Simulation summary

Compound	Space group	Case	Theory	Remark	Result
MnPdPt4	C2/m	-	HSE06	not the ground state; doubtful	cell volume per atom 15.2 Å^3/atom
UNCl	P4/nmm	-	OFR2	-	highest spin moment of any atom 1.944 μ_B
NbI5	P21/c	Se substituting for I (site 2 of 5), 1 in 20	SOGGA	doubtful: it includes the strain energy of another functional's geometry	substitution energy E_sub 1.12 eV
In3GaAl4P8	P3m1	neutral phosphorus vacancy (V_P) (site 8 of 8), 48 atoms per supercell	r²SCAN	-	theoretical widest DOS gap near the Fermi level EF 0.433 eV; theoretical highest occupied to lowest unoccupied eigenvalue gap 0.000 eV
Ge5Si	P-62m	-	HSEsol	-	theoretical minimum direct band gap 0.566 eV
Pd5CuAs	P4/mmm	neutral palladium on the copper site (Pd_Cu), vs. pure elements, 28 atoms/cell	HSE06	doubtful: it includes the strain energy of another functional's geometry	E_f 0.27 eV
W3CoNiAl3	P-62c	-	optB88-vdW	-	density of states N(E) averaged over approximately EF ± 0.4 eV 0.781 states/eV per atom
La8CoCu2	C2/m	cadmium substituting for copper (Cd_Cu), 1 of 6 replaced	PBEsol	-	density of states N(E) averaged over approximately EF ± 0.4 eV 1.208 states/eV per atom
B4P2AsSb	P-4m2	tellurium substituting for arsenic (Te_As), 1 of 8 replaced	HSE06	-	theoretical widest DOS gap near the Fermi level EF 1.234 eV; theoretical highest occupied to lowest unoccupied eigenvalue gap 0.000 eV
In4P3As	Pm	Si substituting for In (site 1 of 8), 1 in 16	HISS	doubtful	theoretical widest DOS gap near the Fermi level EF 1.093 eV; total spin magnetic moment of the cell 0.250 μ_B; highest spin moment of any atom 0.034 μ_B
Ba2TaO4	I4/mmm	-	SevenNet-0 (machine-learned potential)	-	elastic tensor component C44 31.33 GPa; polycrystalline Poisson's ratio ν (Hill average) 0.293; longitudinal sound speed in the polycrystalline material 4.219 km/s; transverse acoustic velocity vT in polycrystalline form 2.282 km/s; Debye temperature (elastic) 296.4 K
PdAl	P213	Au substituting for Pd, 1 in 16	HISS	-	density of states N(E) averaged over approximately EF ± 0.4 eV 0.170 states/eV per atom